| crystal | symmetry | case | theory | remark | static relative permittivity | observed |
|---|---|---|---|---|---|---|
| In₃GaTeS₃ | No. 6 | - | PBEsol | doubtful | 25.0 | - |
| Na₂Tl₃Br₅ | No. 12 | - | r2SCAN | - | 12.8 | - |
| RbAlPH | P63mc | - | PBEsol | - | 8.6 | - |
| Zn3SeTe2 | P63mc | - | PBEsol | doubtful | 11.1 | - |
| scheelite strontium tungsten oxide | - | ε = +1.5% along [110], all other strain components zero | r2SCAN | - | 8.8 | unstrained SrWO4 (scheelite, I41/a): static permittivity 8.1 (ceramic, microwave frequency) |
| AgAlSe2 | P63/mmc | - | PBEsol | doubtful | 11.0 | - |
| SrOF | No. 12 | - | r2SCAN | - | 7.3 | - |
| AlGa₂PAs₂ | No. 119 | +1% [100] uniaxial strain | PBEsol | doubtful | 13.3 | - |
| CsK2ScP2O8 | P-3m1 | +2.4% uniaxial strain along [11-20], other dimensions held | r2SCAN | - | 10.2 | - |
| Zn₂AsBr | No. 122 | at the lattice parameters of Zn₂PBr | r2SCAN | - | 11.2 | - |
| Ba₆HfO₈ | No. 225 | - | r2SCAN | - | 23.3 | - |
| RbMgP | No. 129 | - | PBEsol | - | 11.2 | - |